1. Al2VO3(OH)3 (Pnma): r2SCAN+U+rVV10 (remark: the magnetic order is undecided) maximum magnetic moment on an individual atom 1.51 Bohr magnetons, saturation magnetisation μ_0M_s 0.00 T, energy gain of the FM state over the most stable alternative spin configuration -1 meV per magnetic atom